monoclinic Zr<sub>2</sub>AgTeO<sub>8</sub> (#12) by DFT (r2SCAN) => bulk over shear modulus 2.71, longitudinal sound speed 6.85 km/s, transverse sound speed 3.40 km/s, mean sound speed 3.82 km/s, Debye temperature 490 K, minimum lattice thermal conductivity 1.4 W/(m K)
cubic CoU (#199) by DFT (r2SCAN) => absorption of a small sphere in water (400 to 700 nm) 7.3 μm²/μm³, absorption of a small sphere in water (700 to 1350 nm) 2.4 μm²/μm³